Computed values

| compound | symmetry | system | functional | remark | result |
|---|---|---|---|---|---|
| Cu5InP | P4/mmm, No. 123 | - | r²SCAN | - | near-Fermi-level density of states (DOS, window half-width ≈ 0.2 eV) 0.265 states/eV per atom |
| NiAu2Zn3 | P4/mmm, No. 123 | - | BEEF-vdW | - | near-Fermi-level density of states (DOS, window half-width ≈ 0.2 eV) 0.362 states/eV per atom |
| MgLaCu2P2 | P-3m1, No. 164 | - | GGA-PBEsol | - | near-Fermi-level density of states (DOS, window half-width ≈ 0.2 eV) 0.276 states/eV per atom; GH 42.69 GPa; aggregate Young's modulus Y (VRH) 111.1 GPa; C11 214.3 GPa; C12 68.97 GPa; C13 58.50 GPa |
| NbRuNiAl | I-4m2, No. 119 | at 4 gigapascals | r²SCAN | - | near-Fermi-level density of states (DOS, window half-width ≈ 0.2 eV) 0.582 states/eV per atom; Fermi-surface average of vF 2.474 10⁵ m/s |
| TaNb4Mo | Cmmm | +2% uniaxial strain along [100], other dimensions held | GGA-PBEsol | - | near-Fermi-level density of states (DOS, window half-width ≈ 0.2 eV) 1.221 states/eV per atom; total energy per atom referenced to zero strain 6.496 meV per atom; σ (uniaxial, tension positive) 5.826 GPa |
| In3AlN2As2 | R3m, No. 160 | - | optB88-vdW | - | near-Fermi-level density of states (DOS, window half-width ≈ 0.2 eV) 0.098 states/eV per atom |
| SrPtTe | I4_1md, No. 109 | - | r²SCAN+SOC | - | near-Fermi-level density of states (DOS, window half-width ≈ 0.2 eV) 0.190 states/eV per atom |
| Ba4MgIn | P4/mmm, No. 123 | - | HISS | doubtful | near-Fermi-level density of states (DOS, window half-width ≈ 0.2 eV) 0.662 states/eV per atom |
| MgWRh2 | P4/mmm, No. 123 | (100) in-plane biaxial strain of +3% | r²SCAN | - | near-Fermi-level density of states (DOS, window half-width ≈ 0.2 eV) 0.629 states/eV per atom; ⟨σ∥⟩ (tension positive) 8.785 GPa |
| OsGa | Pm-3m, No. 221 | - | MS-PBEl | - | near-Fermi-level density of states (DOS, window half-width ≈ 0.2 eV) 0.704 states/eV per atom; Fermi-surface average of vF 6.487 10⁵ m/s |
| AuCd2Ga | R3m, No. 160 | - | GGA-PBEsol | - | near-Fermi-level density of states (DOS, window half-width ≈ 0.2 eV) 0.337 states/eV per atom; Fermi-surface average of vF 10.64 10⁵ m/s; C11 81.11 GPa; C12 75.01 GPa; C13 51.11 GPa; C33 80.85 GPa |
| Sr2ZrNbO6 | Pm, No. 6 | lattice parameters set to Sr2ZrTiO6 values | vdW-DF3-opt2 | - | near-Fermi-level density of states (DOS, window half-width ≈ 0.2 eV) 0.326 states/eV per atom |